DFT results

When CaPd2F8 (space group C2/m) is calculated with DFT-r2SCAN, the c-axis hole mass m_h,c is 0.68 m0, the m_h* (⊥ bc plane) is 28 m0 and the m*_h,b is 33 m0.

When Ti2I5Br (space group Amm2) is calculated with r2SCAN+U+rVV10, the hole effective mass along the a axis is 2.1 m0, the m*_h,b is 5.1 m0 and the c-axis hole mass m_h,c is 18 m0.

When C20H42S2 (space group No. 2) is calculated with r2SCAN+rVV10, the m_h* (15° from b) is 3.2 m0 and the hole effective mass m_h* at 15° from the (100) normal is 4.7 m0.

When CsLuP2S6 (space group No. 2) is calculated with r2SCAN+rVV10, the effective hole mass along a direction 12° from the a axis is 1.5 m0, the m_h* (19° from c*) is 2.8 m0 and the m_h* (16° from b) is 8.6 m0.

We ran DFT-r2SCAN on Ca5(PO4)3Cl (space group P63/m) and found that its basal-plane hole effective mass is 4.7 m0 and its c-axis hole mass m_h,c is 4.6 m0.

We ran DFT-r2SCAN on calciborite (B2CaO4) (space group No. 56) and found that its c-axis hole mass m_h,c is 6.0 m0, its hole effective mass along the a axis is 19 m0 and its m*_h,b is 32 m0.

We ran DFT-r2SCAN on CaCl6Li2Mg (space group No. 146) and found that its basal-plane hole effective mass is 7.2 m0 and its c-axis hole mass m_h,c is 2.0 m0.

When AlOCl (space group Pca21) is calculated with r2SCAN+rVV10, the hole effective mass along the a axis is 1.5 m0, the c-axis hole mass m_h,c is 2.2 m0 and the m*_h,b is 7.0 m0.

We ran DFT-r2SCAN on C6CoK2N6Na (space group No. 14) and found that its m_h* (2° from c*) is 9.7 m0 and its hole mass transverse to that direction is 14 m0.

We ran DFT-r2SCAN on AmCsO8S2 (space group No. 147) and found that its basal-plane hole effective mass is 25 m0.

When Br8Ca2MnSr (space group No. 10) is calculated with r2SCAN+U+rVV10, the hole effective mass at 6° from [101] is 4.7 m0 and the m*_h,b is 9.4 m0.

We ran r2SCAN+rVV10 on Br8PuZn2 (space group No. 12) and found that its m*_h,b is 0.85 m0, its hole effective mass m_h* at 14° from the (100) normal is 3.3 m0 and its hole effective mass m_h* at 14° from [001] is 19 m0.

We ran DFT-r2SCAN on CdOPrSb (space group No. 129) and found that its basal-plane hole effective mass is 0.27 m0 and its c-axis hole mass m_h,c is 2.0 m0.

When BiCe2CuS5 (space group No. 62) is calculated with DFT-r2SCAN, the m*_h,b is 5.8 m0, the c-axis hole mass m_h,c is 27 m0 and the hole effective mass along the a axis is 38 m0.

We ran r2SCAN+U+rVV10 on MnHfF6 (space group C2/m) and found that its effective hole mass m_h parallel to [10−1] is 0.90 m0 and its effective hole mass m_h parallel to [101] is 3.7 m0.

We ran r2SCAN+U on AlF5Mn (space group No. 71) and found that its c-axis hole mass m_h,c is 14 m0, its m*_h,b is 20 m0 and its hole effective mass along the a axis is 46 m0.